| Formula | Symmetry | Case | Functional | Remark | Result |
|---|---|---|---|---|---|
| low quartz (silicon dioxide) | - | S atom occupying an O lattice site neighboring a Ga atom occupying a Si lattice site, in the q = +1 charge state | DFT-r2SCAN | - | Bader charge of one O atom 1.9 Å from the defect center -1.33 e; average Bader charge of 2 O atoms 2.2 Å from the defect center -1.45 e; Bader charge of one Si atom 2.8 Å from the defect center 3.13 e; Bader charge of one O atom 3.0 Å from the defect center -1.58 e; Bader charge of one O atom 3.1 Å from the defect center -1.62 e; average Bader charge of 2 Si atoms 3.2 Å from the defect center 3.25 e |
| dissociative electron attachment to gas-phase Zr(O)H yielding H⁻ and ZrO | - | - | r2SCAN-D4//ωB97X-D3(BJ) | not checked against measurements; a ground state's spin is unsure | minimum energy thermochemically required for the reaction at 0 K 2.13 eV |
| underdense amorphous InGaZnO4 of density 5.24 g/cm³ | - | Zn atom (with a share of the trapped electrons; neighbours O at 1.90, 1.93, 1.97 and 2.24 Å; nearest metal Ga at 3.19 Å; 2.46 Å from the defect) at an O vacancy (charge 0; the missing O was bonded to 2 In and 2 Zn; nearest metals In at 1.8 Å, In at 2.2 Å, Zn at 2.5 Å and Zn at 2.6 Å) | LAK ΔSCF on r2SCAN geometries | not checked against measurements; a learned potential made the glass | Zn 2p BE shift vs. mean Zn BE of the defect-free film 0.34 eV |
| gas-phase dissociative electron attachment e⁻ + SiMe3Cl → SiMe3⁻ + Cl | - | - | PBE0-D3(BJ)//ωB97X-D3(BJ) | not checked against measurements | minimum energy thermochemically required for the reaction at 0 K 4.23 eV |
| H⁻ + SiH3CHSiH3⁺ (rearranged) ion-pair channel of gas-phase CH2(SiH3)2 under electron impact | - | parent molecule: 1,3-disilapropane | PBE0-D3(BJ)//ωB97X-D3(BJ) | not checked against measurements | minimum energy thermochemically required for the reaction at 0 K 9.74 eV |
| free pair of neutral argon and lutetium atoms | - | pair energy minus the sum of the isolated-atom energies, lowest state found | scalar-relativistic r2SCAN | not checked against measurements | E_int at R = 2.2 Å 1.717 eV; E_int at R = 2.4 Å 0.939 eV; E_int at R = 2.6 Å 0.522 eV; E_int at R = 2.8 Å 0.303 eV; E_int at R = 3 Å 0.180 eV; E_int at R = 3.25 Å 0.092 eV |
| interstitial W inside the layer in free-standing monolayer WSe2 (2H) under 2% biaxial compression | - | - | rev-vdW-DF2 | the same atoms are lower as another defect; not checked against measurements | defect formation energy in the neutral charge state, with the W chemical potential set by bcc W 6.38 eV; neutral-state formation energy at the W-rich chemical potential limit 6.38 eV; neutral-state formation energy at the Se-rich chemical potential limit 7.82 eV |
| clean tungsten (110) surface | - | reaction [C3H9O3Si]* + HfCp(NMe2)3 → NMe2* + [C3H9O3Si]Hf(C5H5)(NMe2)2* (HfCp(NMe2)3 = (cyclopentadienyl)tris(dimethylamido)hafnium) at a full inhibitor layer of trimethoxy(phenyl)silane (bound by SiPh(OMe)3 → SiC9H13O3* + ½ H2; 1.3 per nm²), simulation cell cross-section 1.48 nm² | r2SCAN+rVV10 | not checked against measurements; a product has no bond to the surface, and might desorb; other bonds change too | energy of the adsorbed products relative to the separated reactants -1.28 eV |
| carbon (C) | No. 227 | Fe interstitial, +1 charge state with 1 unpaired e⁻, excluding scattering by free carriers | PBEsol (partly with r2SCAN force constants) + T-matrix and Boltzmann transport | the same calculation in r2SCAN missed its lab check on dopants that give free carriers; leaves out scattering by the defect's spin or reorientation; from a small supercell, whose images affect the defect strongly | lattice thermal conductivity at 300 K for a defect concentration of 1 × 10¹⁷ cm⁻³ 2280 W/mK; lattice thermal conductivity at 300 K for a defect concentration of 1 × 10¹⁸ cm⁻³ 2060 W/mK; κ_lat(300 K) at a defect concentration of 1×10¹⁹ cm⁻³ 1240 W/mK; lattice thermal conductivity at 300 K for a defect concentration of 1 × 10²⁰ cm⁻³ 417 W/mK |
| Ta2C | P-3m1 | W migration by the vacancy mechanism, on Ta's site, paired with a vacancy of Ta, rich limits set by the pure elements or spontaneous vacancies, ignoring other compounds | DFT-r2SCAN | this method missed its lab check; diffusion in real samples may be far faster | Ta-rich activation energy for diffusion via equilibrium vacancies 9.13 eV; C-rich activation energy for diffusion via equilibrium vacancies 8.03 eV |
| adsorbed Cu monomer on compressively strained Mo(110) (3%, biaxial) | - | - | transition-state theory on PBEsol with r2SCAN+rVV10's prefactor | not checked against measurements | site-to-site jump frequency per path along the easiest direction at 25 °C 6.2e+07 s⁻¹; site-to-site jump frequency per path along the easiest direction at 100 °C 4.5e+08 s⁻¹; site-to-site jump frequency per path along the easiest direction at 250 °C 4.3e+09 s⁻¹; site-to-site jump frequency per path along the easiest direction at 400 °C 1.5e+10 s⁻¹ |
| H-H bond scission in adsorbed H2 to give 2 H* on Rh(111) precovered by 6.0 I nm⁻² | - | cell cross-section 1.01 nm^2 | RPBE//rev-vdW-DF2 | not checked against measurements | ΔEr (each adsorbed species calculated separately) -0.33 eV |